According to r2SCAN meta-GGA, Ni5Al3 (Cmmm) has a formation energy from the elements of -0.6 eV/atom.
According to r2SCAN meta-GGA, K2TiO3 (Cmcm) has a formation energy from the elements of -2.7 eV/atom. In experiments on K2TiO3 (Cmcm), the formation enthalpy is -1610 kJ/mol.
At the the Bethe-Salpeter equation (on r2SCAN's bands, from G0W0's gap) level, Na2MgSiS4 (C2) shows a calculated lowest dipole-allowed excitonic transition energy (using the G_0W_0 gap) of 4.72 eV.
According to GGA-PBEsol, CaHf2S4 (P2/m) has a calculated band gap E_g of 0.0 eV.
At the r2SCAN+rVV10 level, LaPt (Cmcm) shows a net spin moment of 0.0 μB per atom.
According to r2SCAN+rVV10, InGaTe5 (I-4) has a calculated band gap E_g of 1.2 eV.
According to r2SCAN, of the electrons alone, at long wavelengths, Ga2GeO5 (C2/m) has a real part of the refractive index of 1.841 and a Δn of 0.135.
According to r2SCAN with spin-orbit coupling, CaBi2Te4 (R-3m) has a r2SCAN+SOC band gap of 0.07 eV and a topologically nontrivial band gap (r2SCAN) of 0.07 eV.
At the r2SCAN with independent particles and HSE06's gap level, CdGeS3 (I-42d) shows an IPA optical dielectric constant of 5.30, a ν_d of 14.3, a variation of the optical absorption onset with polarisation of 0.09 eV, a theoretical maximum solar cell efficiency for a film 500 nm thick of 2.5 % and an α at λ = 589 nm of 0.00 per μm.
At the r2SCAN meta-GGA level, GeSb2O6 (P312) shows a formation energy from the elements of -1.5 eV/atom.
According to HSE06 hybrid DFT, Ag2PtBr6 (R-3) has a calculated minimum direct band gap of 2.17 eV.
According to r2SCAN+rVV10, Reuss's bound at 300 K, La2ThBe3Si3 (P63/mcm) has a B_R (300 K, r2SCAN) of 91.6 GPa.